Simulation summary

When SiB2O5 (space group Cc) is calculated with DFT (r2SCAN), the mass per unit volume is 1.26 g/cc, the E$_{hull}$ (compound itself excluded from the hull) is 84 meV per atom and the cohesive energy E$_c$ is 6.55 eV per atom.
When monoclinic Cl$_2$ISi (space group No. 12) is calculated with r2SCAN+D4, the mass per unit volume is 2.64 g/cc and the E$_{hull}$ (compound itself excluded from the hull) is 39 meV per atom.
When wolframite-type MgMoO$_4$ is calculated with r2SCAN+U, the mass per unit volume is 4.69 g/cc and the E$_{hull}$ (compound itself excluded from the hull) is -45 meV per atom.
Experimentally, AuBr3ClRb (phase not stated) has a density of 4.7 g/cm³ (pycnometry). We ran r2SCAN+rVV10 on monoclinic AuBr$_3$ClRb (space group No. 5) and found that its mass per unit volume is 4.95 g/cc, its E$_{hull}$ (compound itself excluded from the hull) is -4 meV per atom and its cohesive energy E$_c$ is 2.68 eV per atom.
When GaMoO3 (space group R3c) is calculated with r2SCAN+U, the mass per unit volume is 6.46 g/cc and the E$_{hull}$ (compound itself excluded from the hull) is 67 meV per atom.
When CH3SI (space group P21) is calculated with r2SCAN+D4, the mass per unit volume is 2.71 g/cc and the E$_{hull}$ (compound itself excluded from the hull) is 85 meV per atom.
When tetragonal SbScTe (space group No. 129) is calculated with DFT (r2SCAN), the mass per unit volume is 6.36 g/cc, the E$_{hull}$ (compound itself excluded from the hull) is 81 meV per atom, the cohesive energy E$_c$ is 3.92 eV per atom and the total density of states (TDOS) at E$_F$ is 0.18 per eV per atom.
When rhombohedral Eu$_2$IP (space group No. 166) is calculated with DFT (r2SCAN), the mass per unit volume is 6.01 g/cc, the E$_{hull}$ (compound itself excluded from the hull) is -66 meV per atom, the cohesive energy E$_c$ is 3.91 eV per atom and the total density of states (TDOS) at E$_F$ is 0.37 per eV per atom.
When tetragonal BeFe$_4$P (space group No. 97) is calculated with DFT (r2SCAN), the mass per unit volume is 6.86 g/cc, the cohesive energy E$_c$ is 4.55 eV per atom and the total density of states (TDOS) at E$_F$ is 0.417 per eV per atom.
We ran DFT (r2SCAN) on orthorhombic C$_2$OsSc (space group No. 63) and found that its mass per unit volume is 9.02 g/cc, its E$_{hull}$ (compound itself excluded from the hull) is 245 meV per atom, its cohesive energy E$_c$ is 6.98 eV per atom and its total density of states (TDOS) at E$_F$ is 0.44 per eV per atom.
Measurements on Pb2P2Se6 (P21/c) find a density of 6.13 g/cm³ (monoclinic, X-ray). We ran DFT (r2SCAN) on Pb2P2Se6 (space group P21/c) and found that its mass per unit volume is 5.88 g/cc, its E$_{hull}$ (compound itself excluded from the hull) is -102 meV per atom and its cohesive energy E$_c$ is 3.17 eV per atom.
We ran r2SCAN+rVV10 on rhombohedral Lu$_3$P$_3$S$_2$Zn$_2$ (space group No. 160) and found that its mass per unit volume is 6.59 g/cc, its E$_{hull}$ (compound itself excluded from the hull) is 8 meV per atom and its cohesive energy E$_c$ is 4.86 eV per atom.
When PdZr2S4 (space group P-3m1) is calculated with r2SCAN+rVV10, the mass per unit volume is 4.77 g/cc, the E$_{hull}$ (compound itself excluded from the hull) is 25 meV per atom, the cohesive energy E$_c$ is 5.62 eV per atom and the total density of states (TDOS) at E$_F$ is 0.01 per eV per atom.
When tetragonal Ba$_4$MgO$_5$ (space group No. 129) is calculated with DFT (r2SCAN), the mass per unit volume is 5.76 g/cc, the E$_{hull}$ (compound itself excluded from the hull) is 15 meV per atom and the cohesive energy E$_c$ is 5.19 eV per atom.
When monoclinic I$_2$NbO$_4$Ta (space group No. 11) is calculated with DFT (r2SCAN), the mass per unit volume is 6.19 g/cc, the E$_{hull}$ (compound itself excluded from the hull) is 10 meV per atom and the cohesive energy E$_c$ is 5.78 eV per atom.
We ran DFT (r2SCAN) on cubic perovskite CsCaF3 (space group Pm-3m) and found that its mass per unit volume is 4.14 g/cc, its E$_{hull}$ (compound itself excluded from the hull) is -11 meV per atom and its cohesive energy E$_c$ is 4.82 eV per atom.
We ran DFT (r2SCAN) on U3Si2C2 (space group I4/mmm) and found that its mass per unit volume is 11.15 g/cc, its cohesive energy E$_c$ is 6.23 eV per atom and its total density of states (TDOS) at E$_F$ is 1.11 per eV per atom.
We ran DFT (r2SCAN) on NaBe2B (space group Fm-3m) and found that its mass per unit volume is 2.23 g/cc, its E$_{hull}$ (compound itself excluded from the hull) is 876 meV per atom, its cohesive energy E$_c$ is 2.88 eV per atom and its total density of states (TDOS) at E$_F$ is 0.06 per eV per atom.
When tetragonal CdHgTe$_2$ (space group No. 122) is calculated with r2SCAN+rVV10, the mass per unit volume is 6.81 g/cc, the E$_{hull}$ (compound itself excluded from the hull) is 3 meV per atom and the cohesive energy E$_c$ is 2.10 eV per atom.
We ran DFT (r2SCAN) on rhombohedral CrF$_6$K (space group No. 148) and found that its mass per unit volume is 3.10 g/cc, its E$_{hull}$ (compound itself excluded from the hull) is -59 meV per atom and its cohesive energy E$_c$ is 3.90 eV per atom.
We ran r2SCAN+U on CuVF8 (space group P-1) and found that its mass per unit volume is 3.34 g/cc and its E$_{hull}$ (compound itself excluded from the hull) is 3 meV per atom.
We ran DFT (r2SCAN) on tetragonal B$_2$Co$_2$Y (space group No. 139) and found that its mass per unit volume is 6.45 g/cc, its E$_{hull}$ (compound itself excluded from the hull) is -48 meV per atom, its cohesive energy E$_c$ is 5.72 eV per atom and its total density of states (TDOS) at E$_F$ is 0.30 per eV per atom.
When triclinic FeO$_2$Tl (space group No. 1) is calculated with DFT (r2SCAN), the mass per unit volume is 7.01 g/cc and the cohesive energy E$_c$ is 4.38 eV per atom.
We ran r2SCAN+rVV10 on monoclinic Bi$_4$Cs$_2$S$_7$ (space group No. 12) and found that its mass per unit volume is 5.69 g/cc, its E$_{hull}$ (compound itself excluded from the hull) is -1 meV per atom and its cohesive energy E$_c$ is 3.33 eV per atom.
When Ba4InNbO8 (space group Cmmm) is calculated with DFT (r2SCAN), the mass per unit volume is 6.34 g/cc, the E$_{hull}$ (compound itself excluded from the hull) is -34 meV per atom and the cohesive energy E$_c$ is 5.73 eV per atom.
We ran vdW-DF3-opt2 on monoclinic AuCl$_7$Er$_2$ (space group No. 5) and found that its mass per unit volume is 4.56 g/cc and its E$_{hull}$ (compound itself excluded from the hull) is 83 meV per atom.
We ran r2SCAN+U on rhombohedral Al$_3$FeO$_6$ (space group No. 146) and found that its mass per unit volume is 4.34 g/cc.
When monoclinic Co$_2$H$_{12}$Mg$_3$Mn$_2$ (space group No. 6) is calculated with DFT (r2SCAN), the mass per unit volume is 3.43 g/cc, the E$_{hull}$ (compound itself excluded from the hull) is 162 meV per atom, the cohesive energy E$_c$ is 2.65 eV per atom and the total density of states (TDOS) at E$_F$ is 0.16 per eV per atom.
When VO2F (space group Pm) is calculated with r2SCAN+U+rVV10, the mass per unit volume is 3.72 g/cc and the E$_{hull}$ (compound itself excluded from the hull) is 36 meV per atom.
When rhombohedral Cl$_6$GdNa$_3$ (space group No. 148) is calculated with DFT (PBE), the mass per unit volume is 2.56 g/cc, the E$_{hull}$ (compound itself excluded from the hull) is -9 meV per atom and the cohesive energy E$_c$ is 3.60 eV per atom.
When monoclinic Cs$_3$RbSn$_4$ (space group No. 9) is calculated with DFT (r2SCAN), the mass per unit volume is 4.13 g/cc, the E$_{hull}$ (compound itself excluded from the hull) is 10 meV per atom and the cohesive energy E$_c$ is 2.38 eV per atom.
When tetragonal Cl$_6$K$_2$Nb (space group No. 128) is calculated with DFT (r2SCAN), the mass per unit volume is 2.57 g/cc, the E$_{hull}$ (compound itself excluded from the hull) is -45 meV per atom and the cohesive energy E$_c$ is 3.68 eV per atom.